Simulation summary

α-NiK$_{3}$O$_{2}$; HSE06; calculated band gap E$_{g}$: 2.69 eV
SnCa$_{2}$SrTe$_{4}$ in P2/m, #10; HSE06; calculated band gap E$_{g}$: 2.26 eV
UCaNa$_{2}$S$_{4}$ in I-4m2, #119; HSE06; calculated band gap E$_{g}$: 2.46 eV
Pt$_{5}$PdB$_{3}$ in C2/m, #12; r2SCAN; calculated band gap E$_{g}$: 0.00 eV
Hf$_{2}$N$_{2}$Se in Immm, #71; r2SCAN; calculated band gap E$_{g}$: 2.38 eV
Au$_{2}$CuTe$_{4}$ in C2/m, #12; r2SCAN; calculated band gap E$_{g}$: 0.00 eV
KBa2P5O15 in Pc; r2SCAN; calculated band gap E$_{g}$: 5.99 eV
PtY$_{2}$Si in Amm2, #38; r2SCAN; calculated band gap E$_{g}$: 0.00 eV
UMnTlS$_{3}$ in Cmcm, #63; r2SCAN; calculated band gap E$_{g}$: 0.00 eV
U$_{3}$PaLi$_{3}$S$_{8}$ in R-3m, #166; HSE06; calculated band gap E$_{g}$: 0.07 eV
Heusler SnTiPd$_{2}$ in Fm-3m, #225; HSE06; calculated band gap E$_{g}$: 0.00 eV
Cs3CdGe2Br9 in P-3m1; HSE06; calculated band gap E$_{g}$: 1.90 eV